compound, system, method, remark, result
Si(OEt)4 adsorbed on bare Cu(100), "intact molecule, surface coverage 0.99 nm^-2", rev-vdW-DF2, the same calculation in r2SCAN+rVV10 missed its lab check, adsorbate binding energy E_b (more negative = stronger binding) -1.10 eV
MoO₂Br₂ adsorbed on CH₃-precovered Mo(321) with 7.2 CH₃ per nm², in-plane cell area 1.11 nm², rev-vdW-DF2, "this method missed its lab check on clean surfaces; the layer rearranges into a higher form than its reference, and a lower one may exist; the search may have missed a lower arrangement of the layer", adsorption energy ΔE_ads (exothermic negative) -3.63 eV
"ClF3 adsorbed on Si0.5Ge0.5(100)-(2×1), with one Cl on each dimer atom", "coverage 0.82 per nm², intact", HSE06-D3//r²SCAN+rVV10, "not checked against measurements; one random arrangement of the alloy; at best metastable, as a reacted form is lower in r2SCAN+rVV10", adsorbate binding energy E_b (more negative = stronger binding) -0.23 eV
"ZrCl₄ adsorbed on bare Ge(111), with adatoms and rest atoms (2×2)", "intact molecule, surface coverage 0.60 nm^-2", r²SCAN+rVV10, this method missed its lab check, adsorbate binding energy E_b (more negative = stronger binding) -1.02 eV
"SiH₄ adsorbed on Si-terminated RhSi(011) (MnP type, axes b < a < c) carrying 15.2 preadsorbed Si per nm²", in-plane cell area 1.58 nm², optB88-vdW//rev-vdW-DF2, the same calculation in rev-vdW-DF2 missed its lab check on clean surfaces, adsorption energy ΔE_ads (exothermic negative) -0.35 eV
HBr adsorbed on a silicon-terminated Mo₃Si(110) slab precovered with 7.4 bromine atoms per nm², in-plane cell area 1.35 nm², rev-vdW-DF2, this method missed its lab check on clean surfaces, adsorption energy ΔE_ads (exothermic negative) -0.25 eV
NiCl₂ on nickel-terminated δ-Ni₂Si(100) (axes b < a < c) with a pre-existing CH₃ coverage of 7.6 per nm², in-plane cell area 1.05 nm², r²SCAN+rVV10//rev-vdW-DF2, the same calculation in rev-vdW-DF2 missed its lab check on clean surfaces; the search may have missed a lower arrangement of the layer, adsorption energy ΔE_ads (exothermic negative) -1.33 eV; change in E_ads with respect to the pristine surface (positive = less strongly bound) 2.37 eV
AlH(CH3)2 adsorbed on Al-terminated RuAl(100) precovered with 3.1 (Cp) per nm², 1.61 nm² cell, RPBE//rev-vdW-DF2, the same calculation in rev-vdW-DF2 missed its lab check on clean surfaces; an adsorbed state may be short-lived, adsorption energy ΔE_ads (exothermic negative) -0.11 eV